Within r2SCAN, Ga4SiO8 (#12) is found to have an electrons per atom (filled shells, Ga 4s) of 0.5, a band centre from the valence band top (filled shells, Ga 4s) of -6.10 eV, an electrons per atom (filled shells, Ga 4p) of 0.7, a band centre from the valence band top (filled shells, Ga 4p) of -3.90 eV, an electrons per atom (filled shells, Si 3p) of 0.9 and a band centre from the valence band top (filled shells, Si 3p) of -4.86 eV.
Cs3Ac3ThSe8 (R-3m) was studied in r2SCAN+rVV10, where its electrons per atom (filled shells, Th 5f) equals 0.6, its band centre from the valence band top (filled shells, Th 5f) equals -0.47 eV, its electrons per atom (filled shells, Se 4p) equals 4.8 and its band centre from the valence band top (filled shells, Se 4p) equals -0.93 eV.
Within r2SCAN, Au4InSi (#2) is found to have an electrons per atom (filled shells, Au 5d) of 9.6, a band centre from the Fermi level (filled shells, Au 5d) of -4.91 eV, an electrons per atom (filled shells, In 5s) of 1.4, a band centre from the Fermi level (filled shells, In 5s) of -5.69 eV, an electrons per atom (filled shells, In 5p) of 2.1 and a band centre from the Fermi level (filled shells, In 5p) of -3.88 eV.
CeRh2Sn2 (P4/nmm) was studied in r2SCAN, where its electrons per atom (filled shells, Ce 5d) equals 2.0, its band centre from the Fermi level (filled shells, Ce 5d) equals -2.33 eV, its electrons per atom (filled shells, Ce 4f) equals 1.2, its band centre from the Fermi level (filled shells, Ce 4f) equals -0.42 eV, its electrons per atom (filled shells, Rh 4d) equals 8.5 and its band centre from the Fermi level (filled shells, Rh 4d) equals -2.46 eV.
VPd12Ga3 (#123) was studied in r2SCAN, where its electrons per atom (filled shells, Ga 4p) equals 1.9 and its band centre from the Fermi level (filled shells, Ga 4p) equals -3.84 eV.
Ag3OsBr2Cl6 (#12) was studied in r2SCAN+rVV10, where its electrons per atom (filled shells, Ag 4d) equals 9.8, its band centre from the valence band top (filled shells, Ag 4d) equals -2.75 eV, its electrons per atom (filled shells, Os 5d) equals 6.0, its band centre from the valence band top (filled shells, Os 5d) equals -4.03 eV, its electrons per atom (filled shells, Br 4p) equals 5.5 and its band centre from the valence band top (filled shells, Br 4p) equals -2.56 eV.
Within r2SCAN, CaLaPd2Al4 (#38) is found to have an electrons per atom (filled shells, Al 3p) of 2.3 and a band centre from the Fermi level (filled shells, Al 3p) of -2.60 eV.
Within r2SCAN, MnCo5 (#123) is found to have an electrons per atom (filled shells, Mn 3d) of 5.8, a band centre from the Fermi level (filled shells, Mn 3d) of -2.27 eV, an electrons per atom (filled shells, Co 3d) of 7.7 and a band centre from the Fermi level (filled shells, Co 3d) of -3.09 eV.
NiRh6Pt5 (#71) was studied in r2SCAN, where its electrons per atom (filled shells, Ni 3d) equals 8.6, its band centre from the Fermi level (filled shells, Ni 3d) equals -2.33 eV, its electrons per atom (filled shells, Rh 4d) equals 8.2, its band centre from the Fermi level (filled shells, Rh 4d) equals -2.83 eV, its electrons per atom (filled shells, Pt 5d) equals 8.8 and its band centre from the Fermi level (filled shells, Pt 5d) equals -3.87 eV.
Within r2SCAN, Hf2P (#58) is found to have an electrons per atom (filled shells, Hf 5d) of 3.1, a band centre from the Fermi level (filled shells, Hf 5d) of -2.30 eV, an electrons per atom (filled shells, P 3p) of 3.7 and a band centre from the Fermi level (filled shells, P 3p) of -4.33 eV.
Cs2GaAlSe4 (#5) was studied in r2SCAN+rVV10, where its electrons per atom (filled shells, Cs 5p) equals 6.0, its band centre from the valence band top (filled shells, Cs 5p) equals -7.88 eV, its electrons per atom (filled shells, Ga 4s) equals 1.0, its band centre from the valence band top (filled shells, Ga 4s) equals -6.64 eV, its electrons per atom (filled shells, Ga 4p) equals 1.8 and its electrons per atom (filled shells, Al 3p) equals 1.7.
CaGe3 (#166) was studied in r2SCAN, where its electrons per atom (filled shells, Ge 4s) equals 1.6, its band centre from the Fermi level (filled shells, Ge 4s) equals -7.92 eV, its electrons per atom (filled shells, Ge 4p) equals 2.8 and its band centre from the Fermi level (filled shells, Ge 4p) equals -3.35 eV.